Calculated properties

According to r2SCAN-D4//ωB97X-D3(BJ), the gas-phase dissociative electron attachment e⁻ + Pt(allyl)2 → Pt(allyl) + allyl⁻ (remark: not checked against measurements) has a thermochemical onset at 0 K of 3.53 eV.
According to ωB97M-V//ωB97X-D3(BJ), fragmentation of a free OsCl molecule into Os⁺ + Cl⁻ by inelastic electron scattering (remark: not checked against measurements; includes a large, rough spin-orbit shift) has a thermochemical onset at 0 K of 8.48 eV.
At the PBE0-D3(BJ)//ωB97X-D3(BJ) level, the gas-phase dissociative ionization e⁻ + P(OMe)3 → P(OMe)2⁺ + OCH3 + 2 e⁻ (remark: not checked against measurements) shows a thermochemical onset at 0 K of 10.28 eV.
According to PBE0-D3(BJ)//ωB97X-D3(BJ), the gas-phase ion-pair formation e⁻ + InCl2(NEt2) → InCl2⁻ + NEt2⁺ (rearranged) + e⁻ (remark: not checked against measurements) has a thermochemical onset at 0 K of 4.17 eV.